Task: estimate the rSCAN result for cubic ZrRh3B [Pm-3m].
Answer: cell volume per atom 14.0 Å3/atom